At the PBEsol level, HfN (P63/mmc) (-3% biaxial strain in the (0001) plane) shows a lattice constant a of 3.036 Å, a lattice constant c of 5.493 Å, a density of 14.58 g/cm³, a mean distance to the nearest neighbour of 2.227 Å, a shortest distance from Hf to its first shell of neighbours of 2.227 Å and a longest distance from Hf to its first shell of neighbours of 2.227 Å. Experimentally, unstrained HfN (fcc, Fm-3m) has a density of 13.84 g/cm³ (theoretical density).
At the optB88-vdW level, rock-salt niobium carbide (Fm3̄m, #225) (remark: without LO-TO splitting) shows a highest zone-center phonon frequency of 515 cm-1. Experimentally, it has a zone-centre TO phonon of 17 THz (zone-centre optical mode, TO and LO not distinguished).